Calculated properties

Ga$_7$Al [Fm-3m, no. 225]; r2SCAN meta-GGA; lightness in the CIE L*a*b* color space: 98; a* coordinate in CIELAB color space: 0.00; b*: 0.00; chroma C*: 0.00
AgGa$_{14}$Al [P4/mmm, no. 123]; r2SCAN meta-GGA; lightness in the CIE L*a*b* color space: 97; a* coordinate in CIELAB color space: 0.00; b*: 0.00; chroma C*: 0.00